Computed values

C14H16O2 (space group P-1) / r²SCAN+rVV10 shifted to the HSE06 gap / refractive index at 589 nm for light polarized at 38° to a 1.65 / principal refractive index at 589 nm (axis inclined 36° to c) 1.69 / index of refraction at 25° to the b-axis for a wavelength of 589 nm 1.78
CsNaTiBr6 (space group P312) / r²SCAN+rVV10 shifted to the HSE06 gap / refractive index perpendicular to the c axis at 589 nm 2.00 / n (E ∥ c, λ = 589 nm) 1.97
CsSrTiF6 (space group Imma) / r²SCAN+U shifted to the HSE06 gap / index of refraction along a at a wavelength of 589 nm 1.48 / b-axis refractive index at 589 nm 1.50 / n (E ∥ c, λ = 589 nm) 1.50
K5Mo4O14F (space group C2/c) / r²SCAN shifted to the HSE06 gap / principal refractive index at 589 nm (axis inclined 34° to c) 1.81 / refractive index at 589 nm for light polarized at 26° to a 1.90 / b-axis refractive index at 589 nm 1.91
PH4I (space group P4/nmm) / r²SCAN+rVV10 shifted to the HSE06 gap / refractive index perpendicular to the c axis at 589 nm 2.10 / n (E ∥ c, λ = 589 nm) 2.13
TbBiI6 (space group C2) / r²SCAN+rVV10 shifted to the HSE06 gap / n(589 nm, E ⊥ ab) 2.44 / b-axis refractive index at 589 nm 2.51 / index of refraction along a at a wavelength of 589 nm 2.51
Fe2Mo2O7(SeO3)2·H2O (space group C2/c) / r²SCAN+U shifted to the HSE06 gap / refractive index at 589 nm nearly normal to the ab plane 2.05 / b-axis refractive index at 589 nm 2.21 / refractive index at 589 nm for light polarized at 9° to a 2.22
Ba5Bi2OSe (space group P4/mmm) / r²SCAN+rVV10 shifted to the HSE06 gap / refractive index perpendicular to the c axis at 589 nm 3.20 / n (E ∥ c, λ = 589 nm) 3.57
CsLiPr2S4 (space group Cmcm) / r²SCAN+rVV10 shifted to the HSE06 gap / index of refraction along a at a wavelength of 589 nm 2.41 / b-axis refractive index at 589 nm 2.34 / n (E ∥ c, λ = 589 nm) 2.38
Al4B6O15 (space group R3) / r²SCAN shifted to the HSE06 gap / refractive index perpendicular to the c axis at 589 nm 1.59 / n (E ∥ c, λ = 589 nm) 1.62
CsKPo (space group P4/nmm) / r²SCAN shifted to the HSE06 gap with spin–orbit coupling / refractive index perpendicular to the c axis at 589 nm 2.38 / n (E ∥ c, λ = 589 nm) 2.52
Ba2RhO3F (space group P4/nmm) / r²SCAN shifted to the HSE06 gap / refractive index perpendicular to the c axis at 589 nm 3.14 / n (E ∥ c, λ = 589 nm) 2.38
Gd2O2Te (space group I4/mmm) / r²SCAN shifted to the HSE06 gap / refractive index perpendicular to the c axis at 589 nm 2.88 / n (E ∥ c, λ = 589 nm) 2.54
Rb2BeO2 (space group C2/m) / r²SCAN shifted to the HSE06 gap / principal refractive index at 589 nm (axis inclined 16° to c) 1.62 / b-axis refractive index at 589 nm 1.62 / refractive index at 589 nm for light polarized at 27° to a 1.67
Rb3Pm(BO3)2 (space group P-3m1) / r²SCAN shifted to the HSE06 gap / refractive index perpendicular to the c axis at 589 nm 1.68 / n (E ∥ c, λ = 589 nm) 1.64
Ce2PbAt2 (space group P-3m1) / r²SCAN+rVV10 shifted to the HSE06 gap / refractive index perpendicular to the c axis at 589 nm 2.17 / n (E ∥ c, λ = 589 nm) 2.79
Li2MoOF5 (space group Cm) / r²SCAN+U shifted to the HSE06 gap / b-axis refractive index at 589 nm 1.62 / principal refractive index at 589 nm (axis inclined 38° to c) 1.63 / refractive index at 589 nm for light polarized at 38° to a 1.92
NaLi2PuCl8 (space group P-1) / r²SCAN+rVV10 shifted to the HSE06 gap / index of refraction at 28° to the b-axis for a wavelength of 589 nm 1.66 / principal refractive index at 589 nm (axis inclined 32° to c) 1.85 / refractive index at 589 nm for light polarized at 42° to a 1.97
gamma-LiFeO2 / r²SCAN+U shifted to the HSE06 gap / refractive index perpendicular to the c axis at 589 nm 2.32 / n (E ∥ c, λ = 589 nm) 2.19 [lab value: LiFeO2 (cubic, Fm-3m): refractive index 2.4 (single crystal, at 671 nm); LiFeO2 (phase not stated): refractive index 2.4 (at 589 nm)]
NiFeCl5 (space group C2/c) / r²SCAN+U+rVV10 shifted to the HSE06 gap / refractive index at 589 nm for light polarized at 3° to a 2.04 / b-axis refractive index at 589 nm 2.15 / refractive index at 589 nm nearly normal to the ab plane 2.20
RuC4O4 (space group Ibam) / r²SCAN+rVV10 shifted to the HSE06 gap / index of refraction along a at a wavelength of 589 nm 2.19 / b-axis refractive index at 589 nm 2.19 / n (E ∥ c, λ = 589 nm) 2.25
Mn(NH2SO3)2·4H2O (space group P2_1/c) / r²SCAN+U+rVV10 shifted to the HSE06 gap / b-axis refractive index at 589 nm 1.56 / refractive index at 589 nm for light polarized at 7° to a 1.58 / refractive index at 589 nm nearly normal to the ab plane 1.60
RaAmF5 (space group C2/c) / r²SCAN shifted to the HSE06 gap / principal refractive index at 589 nm (axis inclined 33° to c) 1.57 / b-axis refractive index at 589 nm 1.58 / refractive index at 589 nm for light polarized at 36° to a 1.58
NaY(SeO3)2 (space group Pna2_1) / r²SCAN shifted to the HSE06 gap / index of refraction along a at a wavelength of 589 nm 1.78 / b-axis refractive index at 589 nm 1.84 / n (E ∥ c, λ = 589 nm) 1.90
K5SnAs3 (space group P2_1/c) / r²SCAN+rVV10 shifted to the HSE06 gap / b-axis refractive index at 589 nm 2.79 / refractive index at 589 nm nearly normal to the ab plane 3.28 / refractive index at 589 nm for light polarized at 3° to a 3.39
Li3NpS4 (space group P2/c) / r²SCAN shifted to the HSE06 gap / principal refractive index at 589 nm (axis inclined 3° to c) 1.97 / b-axis refractive index at 589 nm 3.30 / refractive index (589 nm, nearly ⊥ bc plane) 3.28
ZnScNpO6 (space group P-31c) / r²SCAN shifted to the HSE06 gap / refractive index perpendicular to the c axis at 589 nm 2.45 / n (E ∥ c, λ = 589 nm) 2.30
BaAl2TeO6 (space group C2/c) / r²SCAN shifted to the HSE06 gap / b-axis refractive index at 589 nm 1.79 / refractive index at 589 nm for light polarized at 21° to a 1.82 / principal refractive index at 589 nm (axis inclined 38° to c) 1.90
Fe5O3F7 (space group C2) / r²SCAN+U shifted to the HSE06 gap / b-axis refractive index at 589 nm 1.86 / refractive index at 589 nm for light polarized at 27° to a 2.01 / principal refractive index at 589 nm (axis inclined 27° to c) 2.21
1T-HfS2 (space group P-3m1) / r²SCAN+rVV10 shifted to the HSE06 gap / refractive index perpendicular to the c axis at 589 nm 3.23 / n (E ∥ c, λ = 589 nm) 2.74 [lab value: refractive index 2.49]
C16H18Cu3N2O18P4 (space group P-1) / r²SCAN+rVV10 shifted to the HSE06 gap / refractive index at 589 nm for light polarized at 36° to a 1.56 / principal refractive index at 589 nm (axis inclined 46° to c) 1.74 / index of refraction at 51° to the b-axis for a wavelength of 589 nm 1.85
RbLiLu2O4 (space group Cmcm) / r²SCAN shifted to the HSE06 gap / index of refraction along a at a wavelength of 589 nm 1.91 / b-axis refractive index at 589 nm 1.88 / n (E ∥ c, λ = 589 nm) 1.89